DFT results

With DFT-r2SCAN, we obtain for Sc8IrAl2 (Immm, orthorhombic) a field gradient Vzz (Al) of -1.08 ×10²¹ V/m², a field gradient's asymmetry (Al) of 0.41, a quadrupole coupling size (Al) of 3.82 MHz and a highest NQR line (Al) of 1.11 MHz.
With DFT-r2SCAN, we obtain for YMg2Rh2 (P4/mbm, tetragonal) a field gradient Vzz (Y) of 12.0 ×10²¹ V/m², a field gradient's asymmetry (Y) of 0.00, a field gradient Vzz (Mg) of -0.71 ×10²¹ V/m², a field gradient's asymmetry (Mg) of 0.26, a quadrupole coupling size (Mg) of 3.40 MHz and a highest NQR line (Mg) of 1.01 MHz.
Calculations on Ba3Mg7Al2 (R-3m, rhombohedral) with DFT-r2SCAN yield a nearest neighbours (Mg–Al) of 2.93 Å, a nearest neighbours (Mg–Mg) of 3.20 Å, a nearest neighbours (Ba–Al) of 3.71 Å and a nearest neighbours (Ba–Mg) of 3.76 Å.
Calculations on Nb2PdSe4S2 (C2/m, monoclinic) with r2SCAN+rVV10 yield a mean interband ε2 from 800 to 2500 nm of 5.0.
With DFT-HSE06, we obtain for AuGeSi (Pmm2) a calculated band gap with spin-orbit coupling of 0.00 eV.
With DFT-r2SCAN, we obtain for CeCoSb3 (Pbcm) a states at Fermi level with spin-orbit coupling of 0.58 per eV per atom.
With DFT-r2SCAN, we obtain for K3PaV2S6 (C2/m, monoclinic) a formation energy of -1.60 eV/atom.
Calculations on CsHfSe2F (P2_1/m, monoclinic) with r2SCAN+rVV10 shifted to the HSE06 gap yield a refractive index at 589 nm (perpendicular to the bc plane) of 2.11, a refractive index at 589 nm (along c) of 2.43 and a refractive index at 589 nm (along b) of 2.97.
With DFT-r2SCAN, we obtain for HfZrCSb (P6_3mc, hexagonal) a width of hyperbolic range of 0.00 eV and a mean interband ε2 from 800 to 2500 nm of 28.
Calculations on Np2H2I3Cl (P3m1, trigonal) with r2SCAN+rVV10 yield a formation energy of -1.39 eV/atom.
Calculations on Sc2Mn12GaGe11 (P-6m2) with DFT-r2SCAN yield a mean Bader basin volume (Sc) of 10.9 Å³, a mean Bader basin volume (Mn) of 11.7 Å³, a mean Bader basin volume (Ga) of 14.6 Å³ and a mean Bader basin volume (Ge) of 17.6 Å³.
With DFT-r2SCAN, we obtain for SrGa2(P2O7)2 (P-1, triclinic) an energy above hull of 0.0 meV/atom, a cohesive energy of 5.40 eV/atom and a density of 3.85 g/cm³.